Crystal  Space group  Case  Method  Result
W3Mo2N5 (tungsten molybdenum nitride)  P-6m2  neutral vacant W site (site 2 of 2), 40-atom cell  PBE+U  DOS near E_F (about ±0.4 eV) 0.461 states/eV per atom
Zr10AlGaSn6 intermetallic  P-31m  Zr-site Hf (site 2 of 3), 5% Hf  r2SCAN+rVV10  DOS near E_F (about ±0.4 eV) 0.585 states/eV per atom
ScGaAlN3  I4mm  S substituting for N (next to 1 Al, 1 Ga and 4 Sc), under -2% of biaxial strain in the (001) plane, 6.67% S  LDA  theoretical E_gap (HOMO-LUMO) 0.000 eV
L12 Ni3Fe  Pm-3m  (111) surface, 10.2 Å film  GGA-PBE  surface energy 2.02 J m⁻²